Computed values

m-ZrO2, Ge_Zr-Mg_Zr, charge -1, spin 1/2, about C1 symmetry, nucleus: Zr with 7 O at 2.09 to 2.21 Å, 3.12 Å from the atom with the most spin / DD-PBE0 on HSE06 geometries (remark: this charge is never the stable one; the isotropic part is numerically unsure by about 3 MHz; the isotropic part lacks core polarization) / isotropic hyperfine parameter a for zirconium-91 5.46 MHz
HfZrO4 in Pc, La on Hf's site next to Sc on Hf's site, polar orthorhombic phase, Hf and Zr in alternate (001) planes, charge -1, spin 1/2, about C1 symmetry, nucleus: Zr with 7 O at 2.03 to 2.30 Å, 3.96 Å from the atom with the most spin / DD-PBE0 on HSE06 geometries (remark: this charge is never the stable one; the isotropic part is numerically unsure by about 3 MHz; the isotropic part lacks core polarization) / isotropic hyperfine parameter a for zirconium-91 -19.0 MHz